HSE06 (partly with r2SCAN force constants) + T-matrix and Boltzmann transport gives a niobium-on-carbon substitution in 3C-silicon carbide (F-43m, No. 216) (charge state +1, off-center Nb, free-carrier scattering neglected) (remark: the same calculation in r2SCAN missed its lab check on dopants that give free carriers; the defect's scattering is probably a little low; may not be converged in the phonon mesh; from a small supercell, whose images affect the defect strongly) a defect concentration for a 10% reduction in lattice thermal conductivity at room temperature of 1.2e+18 cm⁻³ and a defect concentration for a 50% reduction in lattice thermal conductivity at room temperature of 2.7e+19 cm⁻³.